Computed values

| compound | system | method | remark | result |
|---|---|---|---|---|
| amorphous In-Ga-Zn-O (In:Ga:Zn = 3:2:1) | O atom (bonded to 2 Ga and 1 Zn; to 1 In, 2 Ga and 1 Zn without the defect; 3.46 Å from the defect) at interstitial H (charge -1; as a hydroxyl; nearest metals Ga at 2.5 Å, In at 2.6 Å, Zn at 2.6 Å, Zn at 3.0 Å and In at 3.1 Å) | LAK on r2SCAN geometries | such values missed their lab check; a learned potential made the glass; it may ionize in a larger cell; metals trap two of the electrons, and in HSE06 such forms are almost never as stable as charge +1; includes a lasting rearrangement of the glass | ¹⁷O quadrupole coupling C_Q (eQV_zz/h) 3.09 MHz |
| amorphous In-Ga-Zn-O (In:Ga:Zn = 2:3:1) | O atom (of a hydroxyl; neighbours Zn at 1.97 Å (which has 4 O), In at 2.14 Å (5 O), In at 2.55 Å (6 O); H at 0.974 Å; 0.97 Å from the defect) at interstitial H (charge +1; as a hydroxyl; nearest metals Zn at 2.3 Å, Ga at 2.6 Å, In at 2.6 Å, In at 2.7 Å and Ga at 2.9 Å) | HSE06 on r2SCAN geometries | such values missed their lab check; a learned potential made the glass | ¹⁷O quadrupole coupling C_Q (eQV_zz/h) -4.41 MHz; asymmetry ηQ of the quadrupole coupling tensor 0.63 |
| a-InGaZnO4 model prepared by cooling at 3 K/ps | O atom (neighbours Ga at 1.82 Å (which has 4 O), Zn at 1.92 Å (4 O), In at 2.10 Å (4 O); 2.59 Å from the defect) at an O vacancy with one H 2.1 Å away (charge -1; as H on metal; the missing O was bonded to 2 In, 1 Ga and 1 Zn; the metals nearest to the vacant site are In at 1.3 Å, In at 2.1 Å, Ga at 2.3 Å, Zn at 2.7 Å and Ga at 3.4 Å) | LAK on r2SCAN geometries | such values missed their lab check; a learned potential made the glass; metals trap two of the electrons, and in HSE06 such forms are almost never as stable as charge +1 | ¹⁷O quadrupole coupling C_Q (eQV_zz/h) 4.44 MHz; asymmetry ηQ of the quadrupole coupling tensor 0.57 |
| amorphous indium gallium oxide with an atomic In:Ga ratio of 2:1 | O atom (bonded to 2 In and 1 Ga; 2.77 Å from the defect) at an O vacancy holding one H (charge +1; as H on metal; the missing O was bonded to 3 In and 1 Ga; nearest metals In at 2.2 Å, In at 2.2 Å, In at 2.2 Å, Ga at 2.3 Å and Ga at 4.0 Å) | LAK on r2SCAN geometries | such values missed their lab check; a learned potential made the glass | ¹⁷O quadrupole coupling C_Q (eQV_zz/h) 4.00 MHz |
| amorphous indium zinc oxide with an atomic In:Zn ratio of 2:1 | O atom (bonded to 4 In; 3.87 Å from the defect) at an O vacancy (charge 0; the missing O was bonded to 3 In; nearest metals In at 1.7 Å, In at 2.3 Å, In at 2.5 Å, In at 3.0 Å and In at 3.2 Å) | r2SCAN | such values missed their lab check; a learned potential made the glass; the structure isn't a minimum in HSE06 | ¹⁷O quadrupole coupling C_Q (eQV_zz/h) 2.85 MHz; asymmetry ηQ of the quadrupole coupling tensor 0.24 |
| amorphous indium gallium oxide with an atomic In:Ga ratio of 1:5 | O atom (bonded to 3 Ga; 3.16 Å from the defect) at an O vacancy (charge 0; the missing O was bonded to 3 Ga; nearest metals Ga at 1.5 Å, Ga at 1.6 Å, Ga at 2.3 Å, In at 3.5 Å and Ga at 3.7 Å) | r2SCAN | such values missed their lab check; a learned potential made the glass | ¹⁷O quadrupole coupling C_Q (eQV_zz/h) 4.59 MHz; asymmetry ηQ of the quadrupole coupling tensor 0.65 |
| amorphous Ga-Zn oxide (Ga:Zn = 2:1) | O atom (bonded to 2 Ga and 1 Zn; 2.69 Å from the defect) at interstitial H (charge -1; as H on metal; nearest metals Ga at 1.6 Å, Zn at 1.8 Å, Ga at 3.0 Å, Ga at 3.1 Å and Ga at 3.2 Å) | r2SCAN | such values missed their lab check; a learned potential made the glass; usually not the lowest form at this charge; includes a lasting rearrangement of the glass | ¹⁷O quadrupole coupling C_Q (eQV_zz/h) 4.98 MHz; asymmetry ηQ of the quadrupole coupling tensor 0.32 |
| amorphous gallium zinc oxide with an atomic Ga:Zn ratio of 1:5 | O atom (bonded to 4 Zn at 1.94 to 2.05 Å), defect-free, melt-quenched sample 5 | HSE06 on r2SCAN geometries | such values missed their lab check; a learned potential made the glass | ¹⁷O quadrupole coupling C_Q (eQV_zz/h) -2.44 MHz |
| amorphous In-Ga-Zn oxide (In:Ga:Zn = 2:1:3) | O atom (bonded to 2 In, 1 Ga and 1 Zn; 3.80 Å from the defect) at interstitial H (charge +1; as a hydroxyl; nearest metals In at 2.5 Å, In at 2.7 Å, In at 2.8 Å, Zn at 2.9 Å and Zn at 3.1 Å) | LAK on r2SCAN geometries | such values missed their lab check; a learned potential made the glass | ¹⁷O quadrupole coupling C_Q (eQV_zz/h) -1.43 MHz |
| amorphous In-Ga-Zn-O (In:Ga:Zn = 5:1:6) | O atom (bonded to 3 In and 1 Zn; 2.63 Å from the defect) at an O vacancy holding two H (charge +2; as one H on metal and a hydroxyl; the missing O was bonded to 4 Zn; nearest metals Zn at 1.9 Å, Zn at 1.9 Å, Zn at 2.0 Å, Zn at 2.0 Å and Ga at 3.6 Å) | LAK on r2SCAN geometries | such values missed their lab check; a learned potential made the glass | ¹⁷O quadrupole coupling C_Q (eQV_zz/h) 3.87 MHz |
| amorphous In-Ga-Zn oxide (In:Ga:Zn = 1:4:1) | O atom (neighbours Ga at 1.84 Å (which has 4 O), Ga at 1.89 Å (4 O), Ga at 2.15 Å (3 O); 3.27 Å from the defect) at an O vacancy holding one H (charge -1; as H on metal; the missing O was bonded to 1 In and 2 Ga; nearest metals In at 1.7 Å, Ga at 1.9 Å, Ga at 1.9 Å, Ga at 3.2 Å and Ga at 3.6 Å) | HSE06 on r2SCAN geometries | such values missed their lab check; a learned potential made the glass; metals trap two of the electrons, and in HSE06 such forms are almost never as stable as charge +1 | ¹⁷O quadrupole coupling C_Q (eQV_zz/h) 5.21 MHz; asymmetry ηQ of the quadrupole coupling tensor 0.65 |
| amorphous indium zinc oxide with an atomic In:Zn ratio of 1:3 | O atom (bonded to 1 In and 3 Zn; 3.25 Å from the defect) at an O vacancy holding one H (charge +1; as H on metal; the missing O was bonded to 4 Zn; nearest metals Zn at 1.9 Å, Zn at 2.0 Å, Zn at 2.0 Å, Zn at 3.0 Å and Zn at 3.5 Å) | LAK on r2SCAN geometries | such values missed their lab check; a learned potential made the glass; the sign means little, as η is near 1 | ¹⁷O quadrupole coupling C_Q (eQV_zz/h) -1.44 MHz |
| amorphous In-Ga oxide (In:Ga = 1:2) | O atom (bonded to 3 In; 3.46 Å from the defect) at an O vacancy (charge 0; the missing O was bonded to 3 Ga; nearest metals Ga at 1.5 Å, In at 2.2 Å, Ga at 2.8 Å, Ga at 2.9 Å and Ga at 3.4 Å) | HSE06 on r2SCAN geometries | such values missed their lab check; a learned potential made the glass | ¹⁷O quadrupole coupling C_Q (eQV_zz/h) 5.78 MHz |
| amorphous In-Ga oxide (In:Ga = 3:1) | O atom (bonded to 2 In and 2 Ga at 1.94 to 2.34 Å), defect-free, quenched sample 7 | HSE06 on r2SCAN geometries | such values missed their lab check; a learned potential made the glass | ¹⁷O quadrupole coupling C_Q (eQV_zz/h) 2.34 MHz |
| amorphous indium zinc oxide with an atomic In:Zn ratio of 1:1 | O atom (bonded to 3 In and 1 Zn; to 2 In and 2 Zn without the defect; 3.58 Å from the defect) at an O vacancy with one H 4.2 Å away (charge +1; as H on metal; the missing O was bonded to 3 In and 1 Zn; the metals nearest to the vacant site are In at 2.0 Å, In at 2.3 Å, In at 2.5 Å, Zn at 2.6 Å and Zn at 2.6 Å) | LAK on r2SCAN geometries | such values missed their lab check; a learned potential made the glass | ¹⁷O quadrupole coupling C_Q (eQV_zz/h) -1.17 MHz |
| non-crystalline Ga2O3 | O atom (bonded to 3 Ga; 2.90 Å from the defect) at an O vacancy holding one H (charge -1; as H on metal; the missing O was bonded to 3 Ga; nearest metals Ga at 2.0 Å, Ga at 2.0 Å, Ga at 2.6 Å, Ga at 2.7 Å and Ga at 3.0 Å) | r2SCAN | such values missed their lab check; a learned potential made the glass; metals trap two of the electrons | ¹⁷O quadrupole coupling C_Q (eQV_zz/h) 4.12 MHz; asymmetry ηQ of the quadrupole coupling tensor 0.54 |
| amorphous gallium zinc oxide with an atomic Ga:Zn ratio of 1:1 | O atom (neighbours Ga at 1.81 Å (which has 4 O), Zn at 1.98 Å (4 O), Zn at 2.01 Å (4 O); 3.98 Å from the defect) at interstitial H (charge -1; as H on metal; nearest metals Zn at 1.6 Å, Zn at 2.0 Å, Zn at 3.2 Å, Ga at 3.2 Å and Zn at 3.5 Å) | LAK on r2SCAN geometries | such values missed their lab check; a learned potential made the glass; usually not the lowest form at this charge; the sign means little, as η is near 1 | ¹⁷O quadrupole coupling C_Q (eQV_zz/h) -5.22 MHz; asymmetry ηQ of the quadrupole coupling tensor 0.90 |
| amorphous In-Ga-Zn oxide (In:Ga:Zn = 1:2:1) | O atom (bonded to 1 In, 1 Ga and 2 Zn; 2.63 Å from the defect) at an O vacancy (charge 0; the missing O was bonded to 2 In and 1 Ga; nearest metals Zn at 1.5 Å, Ga at 1.8 Å, In at 2.2 Å, In at 2.4 Å and In at 3.7 Å) | LAK on r2SCAN geometries | such values missed their lab check; a learned potential made the glass | ¹⁷O quadrupole coupling C_Q (eQV_zz/h) -4.68 MHz |
| amorphous gallium zinc oxide with an atomic Ga:Zn ratio of 1:2 | O atom (bonded to 2 Ga and 2 Zn; 2.68 Å from the defect) at interstitial H (charge +1; as a hydroxyl; nearest metals Zn at 2.4 Å, Ga at 2.4 Å, Zn at 2.5 Å, Zn at 2.7 Å and Ga at 2.9 Å) | LAK on r2SCAN geometries | such values missed their lab check; a learned potential made the glass | ¹⁷O quadrupole coupling C_Q (eQV_zz/h) 2.51 MHz |
| amorphous gallium zinc oxide with an atomic Ga:Zn ratio of 5:1 | O atom (bonded to 3 Ga; 3.32 Å from the defect) at an O vacancy (charge 0; the missing O was bonded to 3 Ga; nearest metals Ga at 1.3 Å, Ga at 1.4 Å, Ga at 3.0 Å, Ga at 3.2 Å and Ga at 3.5 Å) | HSE06 on r2SCAN geometries | such values missed their lab check; a learned potential made the glass; includes a lasting rearrangement of the glass | ¹⁷O quadrupole coupling C_Q (eQV_zz/h) 5.00 MHz |
| amorphous In-Ga-Zn-O (In:Ga:Zn = 10:1:1) | O atom (bonded to 4 In at 2.13 to 2.24 Å), defect-free, melt-quenched sample 5 | HSE06 on r2SCAN geometries | such values missed their lab check; a learned potential made the glass | ¹⁷O quadrupole coupling C_Q (eQV_zz/h) -2.39 MHz |
| amorphous In-Ga-Zn-O (In:Ga:Zn = 3:1:1) | O atom (bonded to 4 In; to 3 In without the defect; 3.55 Å from the defect) at interstitial H (charge -1; as a hydroxyl; nearest metals Zn at 2.5 Å, In at 2.6 Å, In at 2.6 Å, Ga at 2.6 Å and In at 2.9 Å) | r2SCAN | such values missed their lab check; a learned potential made the glass; metals trap two of the electrons, and in HSE06 such forms are almost never as stable as charge +1; includes a lasting rearrangement of the glass | ¹⁷O quadrupole coupling C_Q (eQV_zz/h) 4.44 MHz; asymmetry ηQ of the quadrupole coupling tensor 0.72 |
| amorphous In-Ga-Zn oxide (In:Ga:Zn = 4:1:1) | O atom (bonded to 4 In; 3.18 Å from the defect) at an O vacancy holding two H (charge +2; as one H on metal and a hydroxyl; the missing O was bonded to 3 In; nearest metals In at 2.1 Å, In at 2.1 Å, In at 2.2 Å, In at 3.0 Å and In at 3.5 Å) | HSE06 on r2SCAN geometries | such values missed their lab check; a learned potential made the glass; the structure isn't a minimum in HSE06 | ¹⁷O quadrupole coupling C_Q (eQV_zz/h) 1.72 MHz |
| amorphous In-Ga-Zn-O (In:Ga:Zn = 1:1:2) | O atom (bonded to 1 In and 2 Ga at 1.87 to 2.11 Å), defect-free, melt-quenched sample 7 | HSE06 on r2SCAN geometries | such values missed their lab check; a learned potential made the glass | ¹⁷O quadrupole coupling C_Q (eQV_zz/h) 6.60 MHz |
| amorphous In-Ga oxide (In:Ga = 1:1) | O atom (bonded to 1 In and 2 Ga; 3.19 Å from the defect) at interstitial H (charge -1; as H on metal; nearest metals Ga at 1.7 Å, In at 1.8 Å, Ga at 2.7 Å, In at 3.1 Å and Ga at 3.3 Å) | HSE06 on r2SCAN geometries | such values missed their lab check; a learned potential made the glass; usually not the lowest form at this charge; includes a lasting rearrangement of the glass | ¹⁷O quadrupole coupling C_Q (eQV_zz/h) 5.87 MHz |
| amorphous In-Ga-Zn-O (In:Ga:Zn = 5:1:3) | O atom (neighbours In at 2.14 Å (which has 6 O), In at 2.17 Å (5 O), In at 2.20 Å (6 O), Zn at 2.38 Å (5 O); 2.68 Å from the defect) at interstitial H (charge -1; as H on metal; nearest metals Zn at 1.7 Å, In at 1.9 Å, Zn at 2.6 Å, In at 3.2 Å and In at 3.3 Å) | r2SCAN | such values missed their lab check; a learned potential made the glass; usually not the lowest form at this charge; includes a lasting rearrangement of the glass | ¹⁷O quadrupole coupling C_Q (eQV_zz/h) 3.86 MHz; asymmetry ηQ of the quadrupole coupling tensor 0.52 |